YCu4Al2 (space group I4/mmm), point defect Ni(Cu), 1 out of 16 by mBEEF (remark: doubtful: it includes the strain energy of another functional's geometry) → substitution energy -0.24 eV
Rb2Ag2ZrSe2Te2 (space group C2), point defect Se(Ag)^0 (site 2 of 2), 36-atom cell, μi = μi(pure element) by DFT-r2SCAN → defect formation energy 1.36 eV
ordered Sn0.8Ge0.2Te (space group R-3m), (11-20)-oriented surface, 4.4 Å thick layer by HISS → ionization potential 4.79 eV
ZrTiTe4 (space group P2/m) by HSE03 → density of states within about 0.4 eV of the Fermi level 0.292 states/eV per atom
FeAl6Ge2 (space group P-62m), (10-10)-oriented surface, 5.8 Å thick layer by r2SCAN+rVV10 → work function 4.17 eV
dilanthanum triselenide (space group P2_1/m), point defect Te(Se) (4-fold site), 1 out of 24 by DFT-HSE06 → substitution energy 0.91 eV
SrB2C2, (100) film, about 8 Å thick ({110} on the underlying tetragonal axes), with Al for the outermost B by DFT-PBEsol → mean distance to the nearest neighbour 1.802 Å, height between the outermost atoms 7.525 Å, distance from a replaced site to the nearest atom of the rest of the film 1.862 Å
BaMnS2O8 (space group R-3) by r2SCAN+rVV10 → largest spin moment on one atom 4.463 μB
Ca6Sc2Cu5Au3 (space group I4mm) by DFT-r2SCAN → energy of formation -0.35 eV per atom
Sr4Al2Ge2BiAs (space group Pm) by LAK (remark: doubtful: it includes the strain energy of another functional's geometry) → energy of mixing from Sr2AlGeAs and Sr2AlGeBi in the P21/m structure 71.78 meV/atom
UMoC2 (space group Pnma), (001) surface, 11.0 Å film by PBEsol+D3(BJ)-ATM+SOC → density of states within about 0.2 eV of the Fermi level 1.330 states/eV per atom
Ni3CuAl3 (space group R3m), (11-20)-oriented surface, 6.7 Å thick layer by DFT-r2SCAN → density of states within about 0.2 eV of the Fermi level 0.987 states/eV per atom
NaTCM (space group P-1), point defect B(C) (site 2 of 4), x_B = 6.25% by WC → net spin moment of the cell 0.996 μB, largest spin moment on one atom 0.377 μB
Mg3IrZn8 (space group P3m1), Ag substituting for Mg (next to 4 Mg and 12 Zn), 1 in 9 by DFT-HSE06 → substitution energy -0.12 eV
Ca4GeSe5 (space group I4) by DFT-r2SCAN → lattice constant a 9.331 Å, lattice constant c 5.915 Å
Zr4O (space group R-3), point defect V(Zr)^0 (14-fold site), periodic cell with 30 atoms by DFT-r2SCAN → mean outward shift of the defect site's first shell of neighbours 0.141 Å, largest shift of a host atom 0.161 Å